When Rh3HgPbS2 (#166) (gap: HSE06) is calculated with Meep, on r2SCAN, the mask's difference in best focus between two pitches is 7.3 nm and the contrast of the mask's dense lines is 96.7 %.
When Zr3Rh3In (#63) is calculated with r2SCAN, the formation energy is -0.72 eV per atom.
When ordered Mg0.2Hg0.4Cd0.4Te (#119) is calculated with r2SCAN, the net magnetic moment is 0.00 μB per atom.
When BiScS3 (#161) is calculated with r2SCAN, the electronic permittivity by r2SCAN is 9.37.